First-principles data

We ran PBE0-D3(BJ)//ωB97X-D3(BJ) on the product complex of the gas-phase reaction Si(CH3)2(N(CH3)2)2 + Si(OH)3(Si(OH)3) → Si(CH3)2(N(CH3)2)(Si(OH)3) + Si(OH)3(N(CH3)2) (singlet; second reactant: a molecular model of an oxygen vacancy, which is an Si-Si bond; surface modeled: silica) (remark: not checked against measurements) and found that its relative enthalpy ΔH at 298 K (isolated reactants taken as zero) is -93.6 kJ/mol. When the gas-phase Ta(CH₃)₃Cl₂ + AlCl₃ ligand-exchange product complex before dissociation into Ta(CH₃)₂Cl₃ and Al(CH₃)Cl₂ (singlet) is calculated with r2SCAN-D4//ωB97X-D3(BJ) (remark: not checked against measurements), the relative enthalpy ΔH at 298 K (isolated reactants taken as zero) is -78.1 kJ/mol. When the product complex of the gas-phase abstraction Ir(MeCp)(chd) + O → Ir(cyclo[CH2CHCHCHCHCH])(MeCp) + OH (triplet; chd: 1,3-cyclohexadiene) is calculated with PW6B95-D3(BJ)//ωB97X-D3(BJ) (remark: not checked against measurements), the relative enthalpy ΔH at 298 K (isolated reactants taken as zero) is -232.3 kJ/mol. We ran r2SCAN-D4//ωB97X-D3(BJ) on the reactant complex of the gas-phase protolysis RuF5 + (CH3)3CNH2 → Ru((CH3)3CNH)F4 + HF (quartet) (remark: not checked against measurements) and found that its relative enthalpy ΔH at 298 K (isolated reactants taken as zero) is -239.8 kJ/mol. We ran PBE0-D3(BJ)//ωB97X-D3(BJ) on the pre-reactive complex for gas-phase ligand exchange between RuHF₄ and BH₃ to form RuH₂F₃ and BH₂F (quartet) (remark: not checked against measurements) and found that its relative enthalpy ΔH at 298 K (isolated reactants taken as zero) is -45.9 kJ/mol. When the gas-phase WH(O)₂Cl + AlH₃ ligand-exchange product complex before dissociation into WH₂(O)₂ and AlH₂Cl (singlet) is calculated with r2SCAN-D4//ωB97X-D3(BJ) (remark: not checked against measurements), the relative enthalpy ΔH at 298 K (isolated reactants taken as zero) is -158.0 kJ/mol. When the product complex of the gas-phase silylation Ir(EtCp)(CO)2 + SiH4 → Ir(SiH3)(CO)2 + EtCpH (singlet; EtCpH: 1-ethylcyclopentadiene) is calculated with ωB97M-V//ωB97X-D3(BJ) (remark: not checked against measurements), the relative enthalpy ΔH at 298 K (isolated reactants taken as zero) is -28.3 kJ/mol. When an intermediate species in the vapor-phase ligand exchange of WH₃F₃ with AlH₃ producing WH₄F₂ and AlH₂F (singlet, with both the old and the new bonds) is calculated with PBE0-D3(BJ)//ωB97X-D3(BJ) (remark: not checked against measurements), the relative enthalpy ΔH at 298 K (isolated reactants taken as zero) is -168.5 kJ/mol. When the product complex of the gas-phase ligand exchange GeH4 + Al(N(CH3)2)3 → GeH3N(CH3)2 + AlH(N(CH3)2)2 (singlet) is calculated with PW6B95-D3(BJ)//ωB97X-D3(BJ) (remark: not checked against measurements), the relative enthalpy ΔH at 298 K (isolated reactants taken as zero) is -24.7 kJ/mol. We ran ωB97M-V//ωB97X-D3(BJ) on the product complex of the gas-phase protolysis NbCp(CO)4 + HCl → NbCl(CO)4 + CpH (singlet) (remark: not checked against measurements) and found that its relative enthalpy ΔH at 298 K (isolated reactants taken as zero) is 63.6 kJ/mol. When the reactant complex of the gas-phase ligand exchange TaCp(CO)4 + AlCl3 → TaCl(CO)4 + AlCpCl2 (singlet) is calculated with PBE0-D3(BJ)//ωB97X-D3(BJ) (remark: not checked against measurements), the relative enthalpy ΔH at 298 K (isolated reactants taken as zero) is -75.9 kJ/mol. When the pre-reactive complex for gas-phase ligand exchange between GaF₃ and SiH(CH₃)₃ to form GaHF₂ and SiF(CH₃)₃ (singlet) is calculated with PW6B95-D3(BJ)//ωB97X-D3(BJ) (remark: not checked against measurements), the relative enthalpy ΔH at 298 K (isolated reactants taken as zero) is -69.5 kJ/mol. We ran PW6B95-D3(BJ)//ωB97X-D3(BJ) on the product complex of the gas-phase ligand exchange Sn(CH3)Cl3 + Al(CH3)3 → Sn(CH3)2Cl2 + Al(CH3)2Cl (singlet) (remark: not checked against measurements) and found that its relative enthalpy ΔH at 298 K (isolated reactants taken as zero) is -154.4 kJ/mol. We ran PW6B95-D3(BJ)//ωB97X-D3(BJ) on the reactant complex of the gas-phase protolysis Hf(N(CH3)2)3Cp + N2H4 → Hf(N(CH3)2)2(NH2NH)Cp + HN(CH3)2 (singlet) (remark: not checked against measurements) and found that its relative enthalpy ΔH at 298 K (isolated reactants taken as zero) is -39.5 kJ/mol. We ran PW6B95-D3(BJ)//ωB97X-D3(BJ) on the gas-phase Nb(C₂H₅)F₄ + Zn(C₂H₅)₂ ligand-exchange product complex before dissociation into Nb(C₂H₅)₂F₃ and Zn(C₂H₅)F (singlet) (remark: not checked against measurements) and found that its relative enthalpy ΔH at 298 K (isolated reactants taken as zero) is -47.8 kJ/mol. When the reactant complex of the gas-phase ligand exchange Ni(acac)2 + SiH2I2 → Ni(acac)I + SiH2IOC(CH3)(CHC(CH3)(O)) (triplet; acac: acetylacetonate) is calculated with r2SCAN-D4//ωB97X-D3(BJ) (ωB97X-V for some structures) (remark: not checked against measurements; a ground state's spin is unsure), the relative enthalpy ΔH at 298 K (isolated reactants taken as zero) is -35.4 kJ/mol. When the product complex of the gas-phase ligand exchange Ti(CH3)CpCl2 + Al(CH3)3 → Ti(CH3)2CpCl + Al(CH3)2Cl (singlet) is calculated with r2SCAN-D4//ωB97X-D3(BJ) (remark: not checked against measurements), the relative enthalpy ΔH at 298 K (isolated reactants taken as zero) is -54.2 kJ/mol. When the reactant complex (RC) of the protolysis Ti(CH₃)Cl₃(g) + H₂O₂(g) → Ti(CH₃)(OOH)Cl₂(g) + HCl(g) (singlet) is calculated with ωB97M-V//ωB97X-D3(BJ) (remark: not checked against measurements), the relative enthalpy ΔH at 298 K (isolated reactants taken as zero) is -38.8 kJ/mol. When the pre-reactive complex for gas-phase ligand exchange between SiBr₂(CH₃)₂ and Al(CH₃)₃ to form SiBr(CH₃)₃ and Al(CH₃)₂Br (singlet) is calculated with ωB97M-V//ωB97X-D3(BJ) (remark: not checked against measurements), the relative enthalpy ΔH at 298 K (isolated reactants taken as zero) is -31.3 kJ/mol. We ran r2SCAN-D4//ωB97X-D3(BJ) on the product complex of the gas-phase oxygen transfer IrCl3 + N2O → IrOCl3 + N2 (triplet) (remark: not checked against measurements; strong spin-orbit coupling is left out) and found that its relative enthalpy ΔH at 298 K (isolated reactants taken as zero) is -133.3 kJ/mol. When the gas-phase Co(CH₂CHCH₂)(CO)₃ + Al(C₂H₅)₃ ligand-exchange product complex before dissociation into Co(C₂H₅)(CO)₃ and Al(CH₂CHCH₂)(C₂H₅)₂ (singlet) is calculated with r2SCAN-D4//ωB97X-D3(BJ) (remark: not checked against measurements), the relative enthalpy ΔH at 298 K (isolated reactants taken as zero) is 19.2 kJ/mol. We ran PBE0-D3(BJ)//ωB97X-D3(BJ) on the product complex of the gas-phase protolysis Ir(acac)3 + HI → Ir(acac)2I + Hacac (singlet; Hacac: acetylacetone (enol), acac: acetylacetonate) (remark: not checked against measurements) and found that its relative enthalpy ΔH at 298 K (isolated reactants taken as zero) is -57.3 kJ/mol. When an intermediate species in the vapor-phase ligand exchange of TaF₅ with In(CH₃)₃ producing Ta(CH₃)F₄ and In(CH₃)₂F (singlet, with both the old and the new bonds) is calculated with PW6B95-D3(BJ)//ωB97X-D3(BJ) (remark: not checked against measurements), the relative enthalpy ΔH at 298 K (isolated reactants taken as zero) is -71.5 kJ/mol. When the reactant complex (RC) of the protolysis Sn(CH₃)₂F₂(g) + HF(g) → Sn(CH₃)F₃(g) + CH₄(g) (singlet) is calculated with ωB97M-V//ωB97X-D3(BJ) (remark: not checked against measurements), the relative enthalpy ΔH at 298 K (isolated reactants taken as zero) is -38.8 kJ/mol.